Relaxed structures from a DFT study of the reaction O-SiH2I* + OH → O-SiHI* + H2O (hydrogen abstraction by a radical; following O-H* + SiH2I2 → O-SiH2I* + HI; the grafted Si is bonded to one O of the surface) on α-cristobalite SiO2(101) with 4.9 single silanols per nm²

They can include metastable forms, forms that only their symmetry keeps from distorting, and reference structures, such as a clean host or a free molecule. Many lattices were held, and may come from another functional. Learned potentials proposed many of the starting structures, and made any amorphous part.

A slab (18 H, 1 I, 65 O and 33 Si atoms, net moment 1 μB), relaxed in r2SCAN+rVV10 with the first 40 atoms held:
117
Lattice="12.8567 0 0 -2.0524 12.6918 0 0 0 25" pbc="T T F"
H 7.08 2.814 6
H 3.353 5.987 6
H -0.375 9.16 6
H 8.755 12.333 6
H 1.73 0.184 6.474
H 10.859 3.357 6.474
H 7.132 6.53 6.474
H 3.405 9.703 6.474
O 5.86 1.102 7.332
O 2.133 4.275 7.332
O 11.262 7.448 7.332
O 7.535 10.621 7.332
Si 6.589 2.542 7.355
Si 2.862 5.715 7.355
Si -0.866 8.888 7.355
Si 8.264 12.061 7.355
Si 2.254 0.294 7.843
O 9.266 0.518 7.774
Si 11.383 3.467 7.843
O 5.539 3.691 7.774
Si 7.656 6.64 7.843
O 1.812 6.864 7.774
Si 3.929 9.813 7.843
O 10.942 10.037 7.774
O 0 2.816 7.898
O 9.129 5.989 7.898
O 5.402 9.162 7.898
O 1.675 12.335 7.898
Si 5.232 0.017 8.345
O 2.383 1.84 8.29
Si 1.505 3.19 8.345
O 11.512 5.013 8.29
Si 10.634 6.363 8.345
O 7.785 8.186 8.29
Si 6.907 9.536 8.345
O 4.058 11.358 8.29
O 7.806 2.577 8.414
O 4.078 5.75 8.414
O 0.351 8.923 8.414
O 9.48 12.096 8.414
Si 10.777 11.239 8.844
Si 9.11 1.722 8.851
O 10.41 2.677 8.865
Si 5.378 4.894 8.857
O 6.682 5.847 8.865
Si 1.645 8.064 8.852
O 2.953 9.016 8.868
O -0.772 12.188 8.869
O 5.255 0.626 9.844
O 1.545 3.835 9.82
O 10.686 7.013 9.816
O 6.934 10.135 9.849
O 1.397 7.495 10.343
O 10.528 10.66 10.329
O 8.945 1.159 10.357
O 5.193 4.33 10.361
O 0.154 2.103 11.213
O 9.234 5.308 11.179
Si 10.017 6.724 11.246
Si 4.625 0.365 11.306
Si 0.896 3.543 11.261
O 5.467 8.487 11.281
Si 6.288 9.879 11.308
O 1.794 11.635 11.284
O -0.16 4.713 11.613
O 8.985 7.915 11.591
O 3.607 1.565 11.668
O 5.311 11.119 11.653
Si 11.068 10.827 11.841
Si 9.449 1.372 11.882
Si 5.682 4.526 11.896
Si 1.916 7.641 11.869
O 3.389 7.007 11.991
O -0.329 10.152 11.964
O 10.919 0.752 12.123
O 7.165 3.921 12.109
O 9.557 2.934 12.28
Si 8.708 4.305 12.347
O 5.779 6.081 12.318
O 2.029 9.192 12.322
Si 1.186 10.57 12.34
O -1.629 12.378 12.26
O 5.797 0.372 12.425
Si 12.477 1.084 12.363
O 2.058 3.576 12.383
O 11.168 6.727 12.381
Si 4.895 7.438 12.39
O 7.449 9.852 12.441
Si -0.383 5.847 12.749
O 8.401 0.596 12.832
Si 3.376 2.725 12.779
O 4.659 3.705 12.844
O 0.896 6.832 12.835
Si 8.801 9.026 12.752
O 10.041 10.058 12.823
Si 5.105 12.263 12.774
O -0.136 1.775 13.821
O 8.922 5.054 13.785
O 4.916 8.119 13.847
O 1.292 11.324 13.779
H 0.777 1.746 14.147
O 2.989 2.085 14.223
H 9.818 4.997 14.15
O -0.749 5.137 14.169
H 8.7 7.301 14.186
O 8.69 8.27 14.199
O 4.984 11.576 14.228
H -0.393 4.253 14.324
H 5.649 7.973 14.485
H 3.572 1.424 14.62
H 1.032 10.854 14.575
H 3.209 9.964 15.184
Si 4.22 10.979 15.514
O 6.874 7.817 15.675
H 7.269 8.669 15.931
H 5.224 10.47 16.468
I 5.095 0.123 16.671

A slab (18 H, 1 I, 65 O and 33 Si atoms, net moment 1 μB), relaxed in r2SCAN+rVV10 with the first 40 atoms held:
117
Lattice="12.8567 0 0 -2.0524 12.6918 0 0 0 25" pbc="T T F"
H 7.08 2.814 6
H 3.353 5.987 6
H -0.375 9.16 6
H 8.755 12.333 6
H 1.73 0.184 6.474
H 10.859 3.357 6.474
H 7.132 6.53 6.474
H 3.405 9.703 6.474
O 5.86 1.102 7.332
O 2.133 4.275 7.332
O 11.262 7.448 7.332
O 7.535 10.621 7.332
Si 6.589 2.542 7.355
Si 2.862 5.715 7.355
Si -0.866 8.888 7.355
Si 8.264 12.061 7.355
Si 2.254 0.294 7.843
O 9.266 0.518 7.774
Si 11.383 3.467 7.843
O 5.539 3.691 7.774
Si 7.656 6.64 7.843
O 1.812 6.864 7.774
Si 3.929 9.813 7.843
O 10.942 10.037 7.774
O 0 2.816 7.898
O 9.129 5.989 7.898
O 5.402 9.162 7.898
O 1.675 12.335 7.898
Si 5.232 0.017 8.345
O 2.383 1.84 8.29
Si 1.505 3.19 8.345
O 11.512 5.013 8.29
Si 10.634 6.363 8.345
O 7.785 8.186 8.29
Si 6.907 9.536 8.345
O 4.058 11.358 8.29
O 7.806 2.577 8.414
O 4.078 5.75 8.414
O 0.351 8.923 8.414
O 9.48 12.096 8.414
Si 10.778 11.239 8.846
Si 9.109 1.722 8.853
O 10.411 2.677 8.865
Si 5.378 4.894 8.86
O 6.682 5.847 8.864
Si 1.643 8.063 8.851
O 2.952 9.014 8.869
O -0.772 12.19 8.868
O 5.25 0.63 9.841
O 1.544 3.844 9.816
O 10.692 7.017 9.814
O 6.928 10.125 9.853
O 1.373 7.486 10.333
O 10.547 10.665 10.335
O 8.947 1.163 10.361
O 5.2 4.339 10.369
O 0.16 2.112 11.21
O 9.228 5.329 11.182
Si 10.02 6.74 11.243
Si 4.631 0.384 11.311
Si 0.894 3.556 11.256
Si 6.298 9.893 11.323
O 1.813 11.648 11.317
O 5.479 8.504 11.351
O -0.169 4.72 11.606
O 8.998 7.942 11.578
O 3.608 1.581 11.668
O 5.33 11.146 11.652
Si 1.92 7.624 11.849
Si 11.093 10.839 11.846
Si 9.458 1.387 11.884
Si 5.684 4.542 11.906
O 3.388 6.976 11.923
O -0.303 10.173 11.981
O 10.927 0.767 12.124
O 7.167 3.938 12.124
O 9.562 2.951 12.273
O 5.777 6.095 12.336
O 2.048 9.176 12.293
O -1.617 12.392 12.261
O 5.817 0.414 12.414
Si 12.486 1.096 12.364
O 2.059 3.598 12.374
Si 8.711 4.322 12.35
O 11.17 6.74 12.38
Si 4.861 7.434 12.416
O 7.475 9.888 12.443
Si 1.221 10.559 12.356
Si -0.383 5.853 12.745
Si 8.82 9.045 12.746
O 8.416 0.615 12.846
Si 3.373 2.744 12.775
O 4.66 3.716 12.85
O 0.903 6.828 12.83
O 10.068 10.066 12.829
Si 5.114 12.292 12.766
O -0.128 1.791 13.819
O 8.943 5.067 13.789
O 1.359 11.263 13.819
O 4.724 8.057 13.881
H 0.786 1.764 14.145
H 9.844 5.001 14.142
H 8.748 7.304 14.146
O 2.969 2.105 14.215
O -0.757 5.141 14.162
O 8.675 8.27 14.179
O 4.948 11.586 14.211
H -0.394 4.261 14.321
H 3.569 1.475 14.636
H 5.422 8.193 14.564
H 1.168 10.732 14.597
H 7.367 8.569 15.348
H 3.362 10.107 15.563
Si 4.34 11.223 15.657
O 6.504 8.513 15.805
H 6.426 9.309 16.341
I 5.243 0.486 16.631

A slab (16 H, 1 I, 64 O and 33 Si atoms, net moment 1 μB), relaxed in r2SCAN+rVV10 with the first 40 atoms held:
114
Lattice="12.8567 0 0 -2.0524 12.6918 0 0 0 25" pbc="T T F"
H 7.08 2.814 6
H 3.353 5.987 6
H -0.375 9.16 6
H 8.755 12.333 6
H 1.73 0.184 6.474
H 10.859 3.357 6.474
H 7.132 6.53 6.474
H 3.405 9.703 6.474
O 5.86 1.102 7.332
O 2.133 4.275 7.332
O 11.262 7.448 7.332
O 7.535 10.621 7.332
Si 6.589 2.542 7.355
Si 2.862 5.715 7.355
Si -0.866 8.888 7.355
Si 8.264 12.061 7.355
Si 2.254 0.294 7.843
O 9.266 0.518 7.774
Si 11.383 3.467 7.843
O 5.539 3.691 7.774
Si 7.656 6.64 7.843
O 1.812 6.864 7.774
Si 3.929 9.813 7.843
O 10.942 10.037 7.774
O 0 2.816 7.898
O 9.129 5.989 7.898
O 5.402 9.162 7.898
O 1.675 12.335 7.898
Si 5.232 0.017 8.345
O 2.383 1.84 8.29
Si 1.505 3.19 8.345
O 11.512 5.013 8.29
Si 10.634 6.363 8.345
O 7.785 8.186 8.29
Si 6.907 9.536 8.345
O 4.058 11.358 8.29
O 7.806 2.577 8.414
O 4.078 5.75 8.414
O 0.351 8.923 8.414
O 9.48 12.096 8.414
Si 9.109 1.722 8.851
O 10.41 2.678 8.865
Si 5.378 4.892 8.853
O 6.68 5.849 8.865
Si 1.65 8.065 8.855
O 2.953 9.022 8.867
Si 10.776 11.238 8.85
O -0.772 12.188 8.869
O 5.24 0.631 9.841
O 1.535 3.842 9.817
O 10.673 7.018 9.816
O 6.919 10.167 9.83
O 5.194 4.301 10.345
O 10.535 10.663 10.34
O 8.942 1.158 10.357
O 1.454 7.494 10.355
O 0.143 2.127 11.227
O 9.2 5.348 11.196
Si 9.991 6.761 11.248
Si 4.603 0.412 11.308
Si 0.878 3.571 11.259
O 5.449 8.549 11.291
Si 6.265 9.947 11.286
O 1.759 11.69 11.325
O 3.597 1.628 11.648
O -0.176 4.749 11.595
O 8.97 7.963 11.584
O 5.283 11.187 11.614
Si 9.443 1.393 11.881
Si 5.683 4.533 11.874
Si 1.928 7.674 11.895
Si 11.052 10.836 11.863
O -0.338 10.179 12.009
O 10.908 0.772 12.136
O 7.156 3.92 12.121
O 3.402 7.067 12.124
O 5.802 6.105 12.214
O 9.559 2.96 12.252
O 2.025 9.232 12.318
O -1.651 12.392 12.269
O 5.781 0.441 12.419
Si 12.466 1.104 12.375
O 2.041 3.628 12.379
Si 8.698 4.322 12.352
O 11.147 6.759 12.381
Si 4.943 7.463 12.392
O 7.44 9.953 12.398
Si 1.177 10.605 12.375
Si -0.399 5.88 12.737
Si 8.745 9.068 12.75
O 8.385 0.635 12.838
Si 3.36 2.778 12.769
O 4.642 3.762 12.843
O 0.88 6.865 12.83
O 10.026 10.056 12.843
Si 5.081 12.315 12.755
O -0.142 1.796 13.83
O 8.919 5.038 13.803
O 1.314 11.323 13.829
O 5.124 8.062 13.889
H 0.772 1.768 14.155
O 2.97 2.131 14.208
H 9.823 4.988 14.15
O -0.762 5.161 14.155
H 8.687 7.399 14.239
H 6.034 8.164 14.202
O 8.413 8.321 14.157
O 4.921 11.581 14.183
H -0.396 4.282 14.311
H 3.576 1.504 14.627
H 1.118 10.811 14.618
H 3.431 10.117 15.634
Si 4.387 11.259 15.672
I 5.245 0.524 16.602
